Simulation summary

| crystal | symmetry | system | functional | D(E) averaged from about 0.4 eV below to about 0.4 eV above E_F [states/eV per atom] |
|---|---|---|---|---|
| Sc3SiSe2 | Immm | S_Se center, 10% S | hybrid DFT (HSE06) | 0.268 |